low quartz (silicon(IV) oxide), complex formed by the H interstitial and O-site F (H_{i}–F_{O}), net spin 0 μB at charge +2 and 1 μB at charge +1, in a metastable form at charge +1
functional: DD-r²SCAN
remark: one charge is never the lowest (negative U); the pair isn't bound at some charges; one vibration describes it poorly; from an extrapolated curve; such values missed their lab check
S (q = +1, from the q = +2 geometry): 120

H-terminated GaP(001)-(2×2), neutral Te atom on P's site, one H on each dimer, 1.18 nm² cell
functional: r²SCAN+rVV10
remark: this method missed its lab check
energy change on moving the solute from the ninth to the third atomic layer (negative if favourable): -0.39 eV
segregation energy from the ninth to the fifth atomic layer (negative if favourable): -0.08 eV
segregation energy, atomic layer 9 → atomic layer 7 (negative values favor segregation): -0.09 eV

Ir(CO)(acac) adsorbed on the (100) facet of Ir, acac: acetylacetonate
functional: rev-vdW-DF2
net adsorbate charge (Bader partitioning of the electron density): -0.62 e
Δφ on adsorption at 1.86 nm² per adsorbate: -0.47 eV
largest harmonic frequency of the adsorbed species: 3072 cm-1

Sc-doped antipolar orthorhombic Pbca HfO2 with 6.25% Sc on the cation sites and 1.56% charge-compensating O vacancies on the O sites, clamped to the polar phase's (001) plane at +2% biaxial strain, in its own lowest orientation, one quasi-random Hf30Sc2O63 cell
functional: r²SCAN+rVV10
remark: not checked against measurements
total energy relative to the ferroelectric orthorhombic (Pca2_1) film: -26.7 meV per formula unit

bare monoclinic HfO2(001), Hf atom (bonded to 3 N and 5 C, and to 2 O of the surface) of intact adsorbed HfCp(NMe2)3, coverage 0.95 per nm²
functional: HSE06 ΔSCF on r²SCAN+rVV10 geometries
remark: its lab check passed, but had no case like this; the surface is metastable, as it has a lower form; partly dissociated, with a bond stretched by over 18%; its calibration, in a metal, may not carry over; a bond of the surface opens; less sure for a transition metal in a compound
Hf 4f7/2 core-level binding energy (CLBE, from the surface's pre-adsorption vacuum level, aligned to one measured peak): 21.30 eV

Al(N(CH3)2)2Cp adsorbed on Al-terminated Ni2Al3(10-11)
functional: detailed balance with unit sticking on RPBE//rev-vdW-DF2
remark: the same calculation in rev-vdW-DF2 missed its lab check on binding energies; an adsorbate's ring lies on the surface, and has nearly left its metal
log10(kd/s⁻¹) for desorption at 200 °C: 8.9
log10(kd/s⁻¹) for desorption at 300 °C: 11.3
log10(kd/s⁻¹) for desorption at 400 °C: 12.9

single silver adatom at a close-packed step of V(110)
functional: RPBE
adsorption energy difference between the foot of the step and the terrace (step minus terrace, negative if the step is favored): -0.143 eV

Zr-doped 2H-MoS2 (P63/mmc) with 4.17% of Mo sites substituted (7.7×10²⁰ cm⁻³), bulk layered crystal, periodic array of neutral dopants, at the undoped r2SCAN+rVV10 lattice, no spin-orbit coupling
functional: r²SCAN on r²SCAN+rVV10 geometries
remark: not checked against measurements; its carriers just fill a band of the ordered array, and might be free in a random alloy
change in energy on doping of the lowest level arising from the conduction band edge splitting: 0.006 eV
spectral weight of the lowest level of the split conduction band edge: 59 %
conduction band edge shift ΔEc on doping (second-lowest split level): 0.089 eV
Bloch spectral weight of the next-to-lowest level of the split CB edge: 35 %

pre-reactive complex for gas-phase ligand exchange between ScH2Cl and SiH4 to form ScH3 and SiH3Cl, singlet
functional: PBE0-D3(BJ)//ωB97X-D3(BJ)
remark: not checked against measurements
relative enthalpy at 298 K (vs. separated reactants): -41.2 kJ mol⁻¹

α-quartz GeO2 (space group P3121), F on O's site next to Y on Ge's site, charge +1, spin 1/2, about C1 symmetry, nucleus: O with 1 Ge at 1.71 Å and 1 Y at 2.05 Å, 2.85 Å from the atom with the most spin
functional: r²SCAN on HSE06 geometries
quadrupolar coupling constant χ of oxygen-17: -5.37 MHz
net spin within the atom's Voronoi cell: 0.061 electrons

a-InGaO (In:Ga = 2:1), In atom (bonded to 5 O; to 6 O without the defect; 3.32 Å from the defect) at interstitial H (charge -1; as H on metal; nearest metals In at 1.7 Å, In at 2.7 Å, In at 2.9 Å, In at 3.3 Å and In at 3.4 Å)
functional: r2SCAN meta-GGA
remark: such values missed their lab check, which had only other elements; a learned potential made the glass; usually not the lowest form at this charge; includes a lasting rearrangement of the glass
¹¹⁵In C_Q: 314 MHz
electric-field-gradient (EFG) asymmetry η: 0.47

amorphous multicomponent oxide with In, Ga and Zn cations in a mole ratio of 1:3:2, Ga atom (bonded to 4 O; 2.67 Å from the defect) at interstitial H (charge -1; as a hydroxyl; nearest metals Ga at 2.4 Å, Ga at 2.7 Å, Ga at 2.7 Å, Zn at 2.7 Å and Zn at 2.7 Å)
functional: r2SCAN meta-GGA
remark: such values missed their lab check; a learned potential made the glass; metals trap two of the electrons, and in HSE06 such forms are almost never as stable as charge +1; includes a lasting rearrangement of the glass; the sign means little, as η is near 1
C_Q(⁷¹Ga): 25.4 MHz
electric-field-gradient (EFG) asymmetry η: 0.90

InAl3As4 (space group P-43m), In-site W (W_{In}), an ordered alloy
functional: DD-RSH-CAM
emission linewidth at 300 K for hole capture by the 0 charge state: 0.25 eV

the gas-phase protolysis Al(N(CH3)2)3 + N2H4 → Al(N(CH3)2)2(NH2NH) + HN(CH3)2
functional: transition-state theory with Eckart tunneling on PBE0-D3(BJ)//ωB97X-D3(BJ)
remark: the same calculation in ωB97M-V missed its lab check on rates; a lower saddle may exist; overstated, as the saddle lies below the reactants
log10(k∞/cm³ molecule⁻¹ s⁻¹) at 100 °C: -10.0
log10(k∞/cm³ molecule⁻¹ s⁻¹) at 200 °C: -10.7
log10(k∞/cm³ molecule⁻¹ s⁻¹) at 300 °C: -11.3
log10(k∞/cm³ molecule⁻¹ s⁻¹) at 400 °C: -11.6

heavily doped InGaZnO4 (R3m) in which 1.4×10²¹ tantalum atoms per cm³ replace 11.1% of the gallium atoms, crystal with Ga and Zn in separate layers, periodic array of neutral dopants, at the undoped r2SCAN lattice, site symmetry m, no spin-orbit coupling
functional: LAK on r²SCAN geometries
remark: not checked against measurements; another form is close in energy, and other methods may prefer it
⟨E⟩ − E_VBM of the lowest Ta d conduction-band level: 4.14 eV
bottom edge of the lowest conduction-band Ta d level, measured from the VBM: 3.99 eV
upper edge of the lowest Ta d-derived band in the conduction band, above the VBM: 4.18 eV
filling of the lowest Ta d level in the conduction band: 0.0 %
localization on Ta of the lowest Ta d level in the CB: 63 %

Ni diffusion along the Σ5 (210)[001] symmetric tilt grain boundary in fcc Rh
functional: DFT (PBEsol)
remark: the same calculation in r2SCAN missed its lab check
relative energy of substitutional Ni, referenced to the most stable Ni state there: 0.00 eV
energy of substitutional Ni paired with an Rh-site vacancy, relative to the lowest-energy Ni state there: 1.21 eV
relative energy of the Ni interstitial or interstitialcy, referenced to the most stable Ni state there: 0.22 eV

a-InZnO (In:Zn = 1:3), O atom (bonded to 1 In and 3 Zn; 2.75 Å from the defect) at interstitial H (charge +1; as a hydroxyl; nearest metals Zn at 2.4 Å, In at 2.5 Å, Zn at 2.5 Å, In at 2.6 Å and Zn at 3.0 Å)
functional: LAK on r²SCAN geometries
remark: such values missed their lab check; a learned potential made the glass
¹⁷O quadrupole coupling constant (C_Q): -2.50 MHz

amorphous multicomponent oxide with In, Ga and Zn cations in a mole ratio of 1:1:4, O atom (bonded to 1 In and 3 Zn; 2.68 Å from the defect) at an O vacancy holding two H (charge 0; as two H on metals; the missing O was bonded to 1 In, 1 Ga and 2 Zn; nearest metals Ga at 1.8 Å, Zn at 2.1 Å, In at 2.4 Å, Zn at 2.6 Å and Ga at 3.3 Å)
functional: r2SCAN meta-GGA
remark: not checked against measurements; a learned potential made the glass; with the core hole its sign may differ
initial-state oxygen 1s core-electron binding energy minus its mean value in the film without defects: 0.17 eV
initial-state contribution to the O 1s binding energy shift, referenced to the same atom with no defect present: -0.12 eV

Ta4N5 (space group I4/m), gold impurity atoms dissolved, rich limits set by the pure elements or spontaneous vacancies, ignoring other compounds
functional: PBEsol on r²SCAN geometries
remark: not checked against measurements; a lower, disordered structure isn't counted; this route is in doubt
equilibrium interstitial diffusion activation energy Q in the Ta-rich limit, measured from its lowest-energy site: 7.31 eV
equilibrium interstitial diffusion activation energy Q in the N-rich limit, measured from its lowest-energy site: 6.22 eV

a-GaZnO (Ga:Zn = 1:5), O vacancy with one H 3.4 Å away (charge 0; as H on metal; the missing O was bonded to 1 Ga and 3 Zn; the metals nearest to the vacant site are Ga at 1.6 Å, Zn at 1.9 Å, Zn at 2.4 Å, Zn at 2.5 Å and Zn at 3.3 Å)
functional: r2SCAN meta-GGA
remark: not checked against measurements; a learned potential made the glass; the structure isn't a minimum in HSE06; this form is never the stable one in HSE06
standard deviation of the full EPR spectrum due to In, Ga and H hyperfine splittings: 48.8 mT
square root of the second central moment of the full EPR spectrum due to In, Ga and H hyperfine interactions without the nucleus contributing most: 0.2 mT
normalized participation ratio of the spin density (~150-atom cell): 0.054

4H-carborundum (space group P63mc), complex formed by the F interstitial and Si-site P (F_{i}–P_{Si}), 4H polytype, charge +1, spin 1/2, on the quasi-cubic site of Si, about C1 symmetry
functional: DD-PBE0 on HSE06 geometries
remark: this charge is never the stable one
total spin population on the C atoms: 0.82 electrons
total spin population on the F atoms: 0.09 electrons
total spin population on the P atoms: 0.01 electrons
total spin population on the Si atoms: 0.07 electrons

low-density a-InGaZnO4 (ρ = 5.24 g/cm³), O atom (bonded to 3 In and 1 Zn; 3.37 Å from the defect) at an O vacancy with one H 4.2 Å away (charge -1; as H on metal; the missing O was bonded to 2 In and 1 Zn; the metals nearest to the vacant site are In at 1.6 Å, In at 1.8 Å, Zn at 2.2 Å, Zn at 2.6 Å and In at 3.4 Å)
functional: LAK on r²SCAN geometries
remark: such values missed their lab check; a learned potential made the glass; metals trap two of the electrons, and in HSE06 such forms are almost never as stable as charge +1; the sign means little, as η is near 1
¹⁷O quadrupole coupling constant (C_Q): -3.28 MHz

indium monophosphide, In-site Nb (Nb_{In}), net spin 1 μB at charge +1 and 2 μB at charge 0
functional: HSE06 hybrid DFT
remark: from an extrapolated curve; such barriers missed their lab check, and real ones can be far lower
ΔEb for hole capture, q = 0 (classical, from potential energy curves along the configuration coordinate): 0.41 eV

glassy In2O3, In atom (bonded to 5 O at 2.06 to 2.25 Å), defect-free, quenched sample 5
functional: LAK on r²SCAN geometries
remark: such values missed their lab check, which had only other elements; a learned potential made the glass
¹¹⁵In C_Q: 242 MHz

amorphous In-Zn oxide (In:Zn = 1:2), O atom (bonded to 2 In and 2 Zn; 2.96 Å from the defect) at an O vacancy holding one H (charge -1; as H on metal; the missing O was bonded to 4 Zn; nearest metals Zn at 1.7 Å, Zn at 1.7 Å, Zn at 1.9 Å, Zn at 2.3 Å and Zn at 3.2 Å)
functional: LAK on r²SCAN geometries
remark: such values missed their lab check; a learned potential made the glass; it may ionize in a larger cell; metals trap two of the electrons, and in HSE06 such forms are almost never as stable as charge +1
¹⁷O quadrupole coupling constant (C_Q): -2.78 MHz

GaN(0001):F (3 F per 4 top Ga) + 3.8 HF nm⁻², removal of one surface atom as NH3(g), 1.05 nm² cell
functional: rev-vdW-DF2//r²SCAN+rVV10
remark: not checked against measurements; a rebuilt layer, which a real surface needn't reach; an upper bound; the polar slab has an unscreened field
removal energy at the easiest site found, with any ligands taken from the surface: 1.90 eV

a-InZnO (In:Zn = 2:1), Zn atom (bonded to 5 O at 1.89 to 2.27 Å), defect-free, quenched sample 6
functional: LAK on r²SCAN geometries
remark: such values missed their lab check; a learned potential made the glass
nuclear quadrupole coupling constant C_Q of ⁶⁷Zn: -28.4 MHz

cyclo[CH(SiH)CHCHCHCH]* decomposition to (Cp)* and SiH* over Si-terminated HfSi(210) (indexed with b < c < a)
functional: rev-vdW-DF2
remark: not checked against measurements
surface reaction energy ΔE, each adsorbate in its own cell: -0.45 eV

hafnium zirconate (space group Pc), complex formed by the H interstitial and Hf-site Sc (H_{i}–Sc_{Hf}), net spin 0 μB at charge 0 and 1 μB at charge -1
functional: HISS + one-dimensional multiphonon theory with HSE06 coupling
remark: one charge is never the lowest (negative U); from an extrapolated curve; such values missed their lab check badly, and real capture can be far faster
electron trapping cross-section at 300 K, direct multiphonon mechanism, trap charge 0 before capture: 6.6e-16 cm²

the aqueous cleavage of the Si-Br bond of SiH2(SiH3)-Br (a cluster model of silicon after a halogen's etch) by HF, 3 further explicit waters, etchant at 1 mol/L, associative path
functional: ωB97M-V/SMD//B3LYP-D4
remark: this method missed its lab check; no saddle was found, so a constrained structure stands in for it
relative free energy of TS2 at 25 °C (Si-Br cleavage, separated reactants taken as zero): -0.9 kJ mol⁻¹

amorphous Ga-Zn oxide (Ga:Zn = 2:1), O atom (bonded to 3 Ga and 1 Zn; to 2 Ga and 1 Zn without the defect; 3.02 Å from the defect) at an O vacancy with one H 2.6 Å away (charge -1; as H on metal; the missing O was bonded to 3 Ga; the metals nearest to the vacant site are Ga at 1.4 Å, Ga at 1.6 Å, Ga at 2.2 Å, Ga at 3.4 Å and Zn at 3.4 Å)
functional: LAK on r²SCAN geometries
remark: such values missed their lab check; a learned potential made the glass; metals trap two of the electrons; the sign means little, as η is near 1
¹⁷O quadrupole coupling constant (C_Q): -2.97 MHz

aqueous conversion of [Ta(C6H12NO3)(OH)2] (distorted octahedral, singlet, ligand bound by 3 alcohol O and 1 amine N) to [Ta(C6H12NO3)(OH)2(H2O)] (pentagonal bipyramidal, singlet, ligand bound by 3 alcohol O and 1 amine N), balanced by liquid water; ligand, in any protonation state: triethanolamine
functional: ωB97M-V/SMD//B3LYP-D4 with no outer waters
remark: not checked against measurements
standard Gibbs free energy change at 25 °C: 23.9 kJ mol⁻¹